Calculated properties

With HSE06, we obtain for Ta4Co7Ag [R-3m] (-1% uniaxial strain parallel to [1-100]) a magnetic moment of 1.35 μ_B/atom.
Calculations on Ta2MoSi2 [P4/mbm] with PBEsol yield a bulk modulus B_0 of 230 GPa.
Calculations on GaBAs2 [P-4m2] with PBEsol+D3(BJ) yield a stiffness matrix element C33 of 190.3 GPa, a stiffness matrix element C44 of 79.85 GPa, a Poisson's ratio (Hill) of 0.232, a Vickers hardness (empirical model) of 10.08 GPa, a polycrystalline longitudinal elastic wave velocity v_l of 5.925 km s⁻¹ and a speed of sound (shear waves, polycrystal) of 3.499 km s⁻¹.
Calculations on InBi [P4/nmm] (+4.5% biaxial strain in the (100) plane) with PBEsol yield an average in-plane stress (tensile positive) of 1.960 GPa.